When Ta3Nb8Pt2 (space group P-1) is calculated with r2SCAN meta-GGA, the mean Bader atomic volume of tantalum is 17.2 Å^3, the mean Bader atomic volume of niobium is 16.3 Å^3 and the mean Bader atomic volume of platinum is 22.4 Å^3.

We ran r2SCAN meta-GGA on CuZnPdO<sub>4</sub> (copper zinc palladium oxide) (space group #74) and found that its hydrostatic pressure coefficient of the energy gap is -5.3 meV/GPa, its computed hydrostatic deformation potential of the gap (dE_g/dlnV) is 0.89 eV, its computed logarithmic volume derivative of the minimum direct bandgap is 0.52 eV, its volume scaling exponent of the magnetic moment is 0.02 and its modulus of hydrostatic compression is 168 GPa.